Computed values

When the MnP-type NiSi(010) / 7 N atoms per nm² / MnP-type NiSi(010) junction (listed from the bottom up, close-packed rows parallel) is calculated with DFT-r2SCAN (remark: an idealized interface), the areal Bader charge density of the N is -16.2 e/nm².